Calculated properties

MoTaN₂ (space group #51) | HSE06 | incompressibility 379 GPa
Ni₇VGe₂ (space group #139) | MACE-MPA-0 (machine-learned potential) | incompressibility 159 GPa
SnZr₂ (space group #194), using the Ti₂Sn cell parameters | r2SCAN | incompressibility 232 GPa
Li₂MgGeS₄ (space group #121), using the MgLi₂SnS₄ cell parameters | PBEsol | incompressibility 33 GPa